Task: estimate the r2SCAN+U+rVV10 result for MnLi3Na3I8 [R-3m].
Answer: net magnetic moment 0.00 μB/atom

Q: What does r2SCAN+U give for ScCoSr2O5 [P21]?
A: The energy above hull is 76 meV/atom and the density is 4.95 g/cm³.

Task: estimate the r²SCAN result for Y2IrAl [P21/m].
Answer: resistivity times mean free path along worst axis 28.8 ×10⁻¹⁶ Ω m²

Task: estimate the r2SCAN+rVV10 result for GaCl2F [Pnna].
Answer: energy above hull 57 meV/atom, cohesive energy 3.47 eV/atom and density 2.76 g/cm³